First-principles data

La2RhZn (space group P2_1/m); DFT-r2SCAN; ε2^inter(0.5 eV): 90; ε2^inter(0.75 eV): 58; ε2^inter(1 eV): 43; ε2^inter(1.25 eV): 30; ε2^inter(1.5 eV): 20; ε2^inter(2 eV): 15
K2TaI2Br4 (space group P-1); r²SCAN+rVV10; Br 4p-band center vs. VBM (occupied states): -3.72 eV
HfV2 (space group I4/mmm); DFT-r2SCAN; EFG tensor eigenvalue Vzz for Hf: 7.23 ×10²¹ V/m²; Hf quadrupolar asymmetry parameter ηQ: 0.51; magnitude of the Hf quadrupole coupling constant: 589 MHz; highest Hf NQR frequency: 123 MHz; EFG tensor eigenvalue Vzz for V: 1.02 ×10²¹ V/m²; V quadrupolar asymmetry parameter ηQ: 0.28
NbV6Mo5 (space group Cmmm); DFT-r2SCAN (remark: metallic, and in good metals electrons carry most of the heat); Pugh's ratio B/G: 4.98; vl: 5.83 km s⁻¹; speed of sound (transverse waves): 2.32 km s⁻¹; mean sound speed: 2.63 km s⁻¹; Debye temperature (ΘD): 321 K; minimum lattice thermal conductivity: 0.98 W m-1 K-1